Ta3SBr7 (space group Cm) by r2SCAN -> high-frequency dielectric constant ε_∞ (r2SCAN) 5.96
KRhP (space group P4/nmm) by r2SCAN -> V/N 27 Å³ per atom
Lu2YMg3 (space group P4/mmm) by r2SCAN -> G 26 GPa, Young's modulus of elasticity 67 GPa
Cs2CdTcCl6 (space group Fm-3m) by r2SCAN -> V/N 29 Å³ per atom
SrPtF6 (space group R-3m) by r2SCAN -> G 24 GPa, Young's modulus of elasticity 65 GPa
Mn4FeCo2Al (space group P4/nmm) by r2SCAN -> maximum local moment m_max 3.42 μ_B, saturation magnetisation μ_0M_s 0.00 T, magnitude of the spin polarization at the Fermi level 0.0 %, energy advantage of parallel spin alignment over the best alternative arrangement -92.7 meV per magnetic atom
KAgFe2Te4 (space group P2) by r²SCAN+rVV10 -> maximum local moment m_max 3.32 μ_B, saturation magnetisation μ_0M_s 0.00 T, energy advantage of parallel spin alignment over the best alternative arrangement -279.1 meV per magnetic atom
K3MnFeS4 (space group P1) by HSE06 -> net magnetic moment μ 0.0 μB per atom